DFT results

At the r2SCAN on HSE06 geometries level, Sn on Si's site next to interstitial H in diamond cubic Si (Fd-3m) (charge 0, spin 1/2, about C3v symmetry, nucleus: Si with 4 Si at 2.35 to 2.36 Å, 3.95 Å from the atom with the most spin, mean of 3 alike) (remark: this charge is never the stable one; sensitive to the k-mesh; the isotropic part lacks core polarization) shows a Si-29 contact hyperfine constant of -12.0 MHz and an A_dip(²⁹Si) (A∥ = A_iso + 2A_dip) of -3.23 MHz.
According to scalar-relativistic r2SCAN, the isolated neutral Be–P diatomic system (lowest-energy state found, with respect to the isolated atoms) (remark: not checked against measurements) has a pair potential V(r) at r = 1.3 Å of 5.664 eV, a pair potential V(r) at r = 1.4 Å of 2.944 eV, a pair potential V(r) at r = 1.5 Å of 0.897 eV, a pair potential V(r) at r = 1.6 Å of -0.374 eV and a pair potential V(r) at r = 1.8 Å of -1.441 eV.
At the HSE06 ΔSCF on r2SCAN+rVV10 geometries level, a C atom (in C3H8HfN; bonded to 3 H and C) of the adsorbed product of the step O-H* + (O)2Hf(NEtMe)2* → (O)3Hf(NEtMe)* + HNEtMe (earlier: Hf(NEtMe)4 binds at O-H and loses NEtMe as HNEtMe, then the grafted group loses NEtMe as HNEtMe to another O-H) on (0001)-oriented α-Al2O3 with its surface hydroxylated to 15.3 bridging OH per nm² (θ = 0.73 nm⁻²) (remark: its lab check passed, but had no case like this; the product may have lower forms) shows a C 1s BE (vs. E_vac of the adsorbate-free surface, one-point calibration to experiment) of 289.12 eV.
At the HSE06 level, substitutional Br on the C site (Br(C)) in 4H-silicon carbide (lattice site of multiplicity 2 and Wyckoff letter b, bonded to 4 Si, bond lengths averaging 1.88 Å) shows a zero-phonon line energy E_ZPL for capture of a hole by the defect with charge +2 of 1.79 eV, a Franck-Condon shift d_FC for capture of a hole by a center of charge +2 of 0.44 eV, an average phonon energy for hole capture in charge state +2 of 73 meV, a Huang–Rhys factor (lower bound) for hole capture in the +2 charge state of 6.1, a classical activation energy for non-radiative capture of a hole by the defect with charge +2 of 1.02 eV and an emission peak energy for radiative hole capture in charge state +2 of 1.35 eV.